DFT results

Task: estimate the DFT (PBEsol) result for NbWMoC3 [No. 187] (14% unlike-species pairs, P-6m2 ordering).
Answer: cell volume per atom 11 Å^3/atom

Q: What does r2SCAN+D3(BJ) give for Te [No. 221] (shear strain of +3% between the [110] and [001] directions) (remark: doubtful: the differences between the cells may be largely numerical noise or rounding)?
A: The electronic DOS in a window of about ±0.2 eV centered on the Fermi energy is 0.552 states/eV per atom.